## CsIF (I4/mmm), (110) slab, thickness t = 6.2 Å
mBEEF results
conduction band minimum below the vacuum level: 2.82 eV

## ScTeI (P3m1), sheet, 2 layers thick
HSE06+D3(BJ) results
remark: doubtful
conduction band minimum below the vacuum level: 3.28 eV

## InAgTe$_{2}$ (Pna2$_{1}$), (010) slab, thickness t = 4.5 Å
DFT (PBEsol) results
conduction band minimum below the vacuum level: 3.72 eV

## Ca$_{5}$As$_{4}$P$_{4}$ (C2/m), (010) slab, thickness t = 6.0 Å
DFT (PBEsol) results
conduction band minimum below the vacuum level: 2.35 eV

## ZrSe$_{2}$I$_{2}$ (C2/m), sheet, 3 layers thick
r2SCAN+D3(BJ) results
conduction band minimum below the vacuum level: 4.50 eV

## KCN (Cc), (010) slab, thickness t = 4.4 Å
DFT (PBEsol) results
conduction band minimum below the vacuum level: 1.12 eV

## HfGeO$_{4}$ (Cmmm), (010) slab, thickness t = 9.9 Å
r2SCAN meta-GGA results
conduction band minimum below the vacuum level: 5.81 eV

## ZrHf$_{2}$S$_{4}$Se$_{2}$ (C2), sheet, 1-layer-thick film
HSE06+D3 results
conduction band minimum below the vacuum level: 4.94 eV

## ordered Mg$_{0.5}$Hg$_{0.5}$Se (Cm), (010) slab, thickness t = 10.7 Å
r2SCAN meta-GGA results
conduction band minimum below the vacuum level: 4.33 eV

## InNa$_{4}$Br$_{5}$, (100) film, approx. thickness: 14 Å, orientation: {310} (parent cubic basis), substitution: Li for outermost Na
HSE06 hybrid DFT results
conduction band minimum below the vacuum level: 1.83 eV

## SnPt3S8 (P2/m), sheet, 3 layers
HLE17 results
conduction band minimum below the vacuum level: 6.15 eV

## PbO (Pnma), sheet, 2 layers
rev-vdW-DF2 results
conduction band minimum below the vacuum level: 2.79 eV